4H-SiC(0001):H (one Si–H bond per topmost Si), butanethiol adsorbed, in-plane cell area 0.98 nm² | transition-state theory on ωB97M-V//r2SCAN+rVV10 (remark: not checked against measurements; on the hexagonally stacked one of this polytype's two terraces) | log10 of the rate constant of molecular desorption in s⁻¹ (150 °C): 12.2 | log10 of the rate constant of molecular desorption in s⁻¹ (250 °C): 13.0
one Ga interstitial in organosilicate glass (SiCOH) with one CH3 per Si, charge state 0, averaged over the lowest-energy site in each cell | PBEsol on r2SCAN geometries (remark: not checked against measurements; the glass is a bond-switching model) | solution energy (against bulk Ga): 2.67 eV | solution energy (against a free Ga atom): -0.39 eV
ScAl7N8 (Cm), gallium dopant on a scandium site, alloy with ordered site occupancies | DD-RSH-CAM (remark: this charge state isn't settled) | distance from the Ga atom to its nearest neighbour, N (charge +1): 1.93 Å | displacement of the Ga atom from the lattice site (charge +1): 0.06 Å | distance from the Ga atom to its nearest neighbour, N (charge 0): 1.93 Å | displacement of the Ga atom from the lattice site (charge 0): 0.05 Å
C diffusion in bulk bcc Nb | RPBE (remark: the same calculation in r2SCAN missed its lab check) | activation energy including any defect formation: 1.35 eV
Pt2CuIn (P4/mmm) | r²SCAN | lattice constant a: 4.0411 Å | lattice constant c: 3.7763 Å
amorphous mixed oxide of indium, gallium and zinc in the atomic proportions 2:3:1, Ga atom (neighbours O at 1.87, 1.88, 1.96 and 2.12 Å; nearest metal Ga at 2.86 Å; 1.92 Å from the defect) with the most spin in its sphere at an O vacancy (charge +1; the missing O was bonded to 1 In and 2 Ga; nearest metals Ga at 1.9 Å, In at 2.6 Å, Ga at 2.8 Å, In at 3.2 Å and Ga at 3.5 Å) | LAK on r2SCAN geometries (remark: not checked against measurements; a learned potential made the glass; it may ionize in a larger cell; the isotropic part lacks core polarization; this form is never the stable one in HSE06) | isotropic ⁶⁹Ga hyperfine coupling: 2049 MHz | principal ⁶⁹Ga hyperfine value (smallest in size): 1998 MHz | principal ⁶⁹Ga hyperfine value (middle in size): 2002 MHz | principal ⁶⁹Ga hyperfine value (largest in size): 2148 MHz
bare RuAl(110) surface, O atom (in CHO2; bonded to H and C) of reacted HCOOH (split into CHO2 (on Al and Ru) and H (on Ru)), coverage = 1.00/nm2 | RPBE ΔSCF on r2SCAN+rVV10 geometries (remark: not checked against measurements; other products may be lower) | core-level O 1s binding-energy shift (relative to O bonded to H and C in gaseous HCOOH, after adding the adsorbate-free surface's work function): -3.30 eV
theta-Al2O3, nitrogen dopant on an oxygen site, charge 0, spin 1/2, on the O site with 3 Al at a mean 1.79 Å, about Cs symmetry, nucleus: O with 4 Al at 1.79 to 2.00 Å, 2.86 Å from the atom with the most spin, mean of 2 alike | HSE | isotropic ¹⁷O hyperfine coupling a: -0.86 MHz | axial ¹⁷O hyperfine coupling b (A∥ = a + 2b): -1.27 MHz | quadrupole coupling eQVzz/h of ¹⁷O: -0.93 MHz | field-gradient asymmetry η: 0.37 | net spin on the atom (in its Voronoi cell): 0.005 electrons | net p spin on the atom (in its PAW sphere): 0.004 electrons
gaseous SeHCl, name: chlorohydridoselenium | ωB97M-V//ωB97X-D3(BJ) (remark: not checked against measurements) | vertical ionization energy: 9.53 eV | adiabatic ionization energy: 9.44 eV | vertical electron affinity: 0.29 eV | anion vertical detachment energy: 3.14 eV
pristine W(110), surface W atom (bonded to 10 W, and to O and C of the adsorbate; level with the adsorbate-free surface's top heavy atom; one of 3 alike) beside the adsorbed product of the step Mo(CO)6 → Mo(CO)5* + CO*, coverage = 0.88/nm2 | r2SCAN+rVV10 (remark: the product may have lower forms) | shortest bond length W-W: 2.68 Å | longest bond length W-W: 3.40 Å | bond length W-O (to the adsorbate): 2.11 Å | bond length W-C (to the adsorbate): 2.19 Å
pristine Rh(111), surface Rh atom (bonded to 9 Rh, and to C and 2 Co of the adsorbate; level with the adsorbate-free surface's top heavy atom) beside reacted dicobalt hexacarbonyl tert-butylacetylene (split into C10H10Co2O4 (on Rh) and 2 × CO (on Rh)), coverage = 1.01/nm2 | r2SCAN ΔSCF on r2SCAN+rVV10 geometries (remark: its lab check passed, but had no case like this; other products may be lower) | core-level Rh 3d5/2 binding energy (from the Fermi level, calibrated to one measured line): 307.29 eV | core-level Rh 3d5/2 binding-energy shift (relative to the substrate's own line): 0.07 eV | initial-state part of the Rh 3d5/2 shift (relative to the substrate's own line): -0.07 eV | final-state (screening) part of the Rh 3d5/2 shift (relative to the substrate's own line): 0.14 eV
oxidation of the Ge–H bond in the SiGe cluster model Ge(SiH3)(OH)2–H by H2O2 in aqueous solution, microsolvated by 3 additional waters, 1 mol/L etchant, concerted oxidation | ωB97M-V/C-PCM//B3LYP-D4 (remark: this method missed its lab check; probably too high, as this functional overestimates saddles with a long O-O bond) | Gibbs energy of the transition state relative to the separated reactants (Ge-O forms, H-O forms, Ge-H breaks, O-O breaks and 4 H transfers, 25 °C): 159.2 kJ/mol